HgCdTe₂ (P4₂/m) / r2SCAN+rVV10 / ρ 6.72 g/cm3 / decomposition energy ΔEd (compound minus competing phases) 72 meV per atom / E_coh per atom 2.04 eV/atom
Zr₃Ta₃C (Fd3̄m) / GGA-PBEsol / net magnetization 0.00 Bohr magnetons per atom